Compound & Case & Method & Remark & Result \\
\hline
a Si dangling bond (backed by three Si) near the interface of HfO2/nitrided SiO2 on Si(001) & 0.5 Å into the Si from interface 4, the lower (001) face of Si against SiO2 & HSE06 & one site in one model; this method failed its lab check & energy level above the valence band of silicon for a vertical change of charge state from 0 to -1 1.17 eV; lattice relaxation energy following the vertical 0 → -1 transition 0.25 eV; energy level above the valence band of silicon for a vertical change of charge state from -1 to 0 0.55 eV; lattice relaxation energy following the vertical -1 → 0 transition 0.37 eV; offset ΔQ of the potential energy minima in the configuration coordinate diagram, 0/-1 2.6 amu^½ Å \\
near-interface H interstitial in SiO2/Si(111) & 9.0 Å into Si from interface 2, 2 Si bonds at q = +1, 1 Si bonds at q = -1 & HSE06 & one site in one model; a metastable level; this method missed its lab check; includes rebonding & energy level above the valence band of silicon for a vertical change of charge state from -1 to 0 0.36 eV; lattice relaxation energy following the vertical -1 → 0 transition 0.28 eV; offset ΔQ of the potential energy minima in the configuration coordinate diagram, 0/-1 5.1 amu^½ Å \\